First-principles data

When K3Sc2AlSe6 (space group C2/m) is calculated with r²SCAN+rVV10 shifted to the HSE06 gap, the refractive index extrapolated to infinite wavelength is 2.41, the high-frequency dielectric constant ε<sub>∞</sub> is 5.79, the n at 589 nm is 2.61, the optical birefringence (λ → ∞) is 0.180, the birefringence at a wavelength of 589 nm is 0.293 and the direct optical absorption onset E<sub>onset</sub> at 1 μm⁻¹ is 2.69 eV.
When ZrPdTe<sub>2</sub> (space group P3m1) is calculated with r²SCAN+rVV10 shifted to the HSE06 gap, the refractive index extrapolated to infinite wavelength is 3.40, the high-frequency dielectric constant ε<sub>∞</sub> is 11.6, the n at 589 nm is 4.21, the optical birefringence (λ → ∞) is 0.353, the birefringence at a wavelength of 589 nm is 0.952 and the direct optical absorption onset E<sub>onset</sub> at 1 μm⁻¹ is 1.18 eV.
When MnCs<sub>2</sub>Cl<sub>4</sub> (space group P2<sub>1</sub>/m) is calculated with r²SCAN+U+rVV10 shifted to the HSE06 gap, the refractive index extrapolated to infinite wavelength is 1.65, the high-frequency dielectric constant ε<sub>∞</sub> is 2.73, the n at 589 nm is 1.67, the optical birefringence (λ → ∞) is 0.012, the birefringence at a wavelength of 589 nm is 0.013 and the Abbe number is 44.
We ran r²SCAN shifted to the HSE06 gap on SrPO3F (space group P21/c) and found that its refractive index extrapolated to infinite wavelength is 1.58, its high-frequency dielectric constant ε<sub>∞</sub> is 2.51, its n at 589 nm is 1.59, its optical birefringence (λ → ∞) is 0.041, its birefringence at a wavelength of 589 nm is 0.043 and its Abbe number is 84.